First-principles data

Compound & Symmetry & Functional & Enthalpy of formation [eV per atom] \\
\hline
orthorhombic ordered Mg0.4Cd0.6S0.6Se0.4 & Imm2 & PBEsol & -0.91 \\
TiVO4 & I41md & r2SCAN & -2.99 \\